Within HSE06, the (010) surface of V6Mo2Mn (space group C2/m) (4.3 Å film) is found to have a density of states within about 0.2 eV of the Fermi energy of 0.924 states/eV per atom.

A (100)-oriented surface of MnAg₃Se₄ (space group I-42m, No. 121) (film 11.7 angstroms in thickness) was studied in r²SCAN+rVV10, where its density of states within about 0.2 eV of the Fermi energy equals 0.465 states/eV per atom, its degree of spin polarisation around EF equals 44.11 % and its maximum site-projected spin moment equals 3.568 Bohr magnetons.

A (100)-oriented surface of RhPd₃ (space group I4/mmm, No. 139) (film 5.8 angstroms in thickness) was studied in LDA (remark: doubtful: the average over energy may be far from the value at the Fermi level itself, and can even change the other way), where its density of states within about 0.2 eV of the Fermi energy equals 2.095 states/eV per atom.

Within vdW-DF2, a (110)-oriented surface of Ru₂NiGeSi₂ (space group P4/mmm, No. 123) (film 8.4 angstroms in thickness) is found to have a density of states within about 0.2 eV of the Fermi energy of 0.470 states/eV per atom.

A (100)-oriented surface of MgCu₅ (space group C2/m, No. 12) (film 7.8 angstroms in thickness) was studied in HSE06, where its density of states within about 0.2 eV of the Fermi energy equals 0.235 states/eV per atom.

A (10-10)-oriented surface of BaPd₂Au (space group R-3m, No. 166) (film 5.3 angstroms in thickness) was studied in r²SCAN+SOC, where its density of states within about 0.2 eV of the Fermi energy equals 0.383 states/eV per atom.

Within r²SCAN, a slab cut parallel to the (100) plane of WRh₂Co (~8 Å thick ({0001} of the parent hexagonal lattice), outermost Co replaced by Mo) is found to have a density of states within about 0.2 eV of the Fermi energy of 0.822 states/eV per atom, a degree of spin polarisation around EF of -3.90 % and a maximum site-projected spin moment of 1.540 Bohr magnetons.

Within r²SCAN, a (110)-oriented surface of VCr (space group Imma, No. 74) (film 5.8 angstroms in thickness) is found to have a density of states within about 0.2 eV of the Fermi energy of 1.093 states/eV per atom.

Within HSE06, a (010)-oriented surface of ZrCuGa (space group Pnma, No. 62) (film 6.2 angstroms in thickness) is found to have a density of states within about 0.2 eV of the Fermi energy of 0.678 states/eV per atom.

Within rVV10, a slab cut parallel to the (0001) plane of MgGa₂ (t ≈ 10 Å, outermost Ga atoms replaced with Al) (remark: doubtful) is found to have a density of states within about 0.2 eV of the Fermi energy of 0.466 states/eV per atom.

A 2D slab of TiMoSeTe₃ (space group C2/m, No. 12) (1L nanosheet) was studied in TM, where its density of states within about 0.2 eV of the Fermi energy equals 0.638 states/eV per atom.

Within PBEsol, a (110)-oriented surface of MgZr₂Pt (space group P4mm, No. 99) (film 9.4 angstroms in thickness) is found to have a density of states within about 0.2 eV of the Fermi energy of 0.838 states/eV per atom.